First-principles data

Hf2VAuC (space group P4/mmm)
functional: r²SCAN
N(EF) including spin-orbit coupling: 0.35 per eV per atom

Ca3AgSn3Bi2 (space group P-62m)
functional: r²SCAN+rVV10
N(EF) including spin-orbit coupling: 0.46 per eV per atom

GaSnSe2 (space group I4/mcm)
functional: r²SCAN+rVV10
N(EF) including spin-orbit coupling: 0.30 per eV per atom

La6BiSb5 (space group C2/m)
functional: r²SCAN+rVV10
N(EF) including spin-orbit coupling: 0.11 per eV per atom

Ca3HfZr2As6 (space group C2/m)
functional: r²SCAN
N(EF) including spin-orbit coupling: 0.12 per eV per atom

Ba2AgZnSn2 (space group P-6m2)
functional: r²SCAN
N(EF) including spin-orbit coupling: 0.41 per eV per atom

Y2Zn3Sn3 (space group Pmmm)
functional: r²SCAN
N(EF) including spin-orbit coupling: 0.38 per eV per atom

Ag2AlGeTe4 (space group Pmn21)
functional: r²SCAN+rVV10
N(EF) including spin-orbit coupling: 0.22 per eV per atom

Ag5Au7 (space group C2/m)
functional: r²SCAN
N(EF) including spin-orbit coupling: 0.25 per eV per atom

Pd6AlSb (space group P4/mmm)
functional: r²SCAN
N(EF) including spin-orbit coupling: 0.20 per eV per atom

Zr2TiSn (space group P4/mmm)
functional: r²SCAN
N(EF) including spin-orbit coupling: 0.87 per eV per atom

Ba2IrAuC (space group P4/mmm)
functional: r²SCAN
N(EF) including spin-orbit coupling: 0.44 per eV per atom

Sr2SnGeN (space group P21/m)
functional: r²SCAN+rVV10
N(EF) including spin-orbit coupling: 0.24 per eV per atom

TiNb14Pt (space group Cmmm)
functional: r²SCAN
N(EF) including spin-orbit coupling: 1.12 per eV per atom
cohesive energy per atom with spin-orbit coupling (SOC): 6.28 eV atom⁻¹

Y3NiIn3Sn2 (space group P-62m)
functional: r²SCAN
N(EF) including spin-orbit coupling: 0.46 per eV per atom

LaPdBi2 (space group P4/nmm)
functional: r²SCAN+rVV10
N(EF) including spin-orbit coupling: 0.60 per eV per atom